Calculations on Ru₂ZrSc (No. 225) with r2SCAN yield an a-axis length of 6.454 Å.
With r2SCAN, we obtain for P substituting for As in a sheet of InAsS3 (1 in 4) an a-axis length of 3.695 Å, a b of 6.326 Å, a height difference Δz between the highest and lowest atoms of 6.392 Å, an average distance from the dopant site to its 3 nearest neighbors of 2.191 Å and a change in the in-plane area per atom of -0.629 %.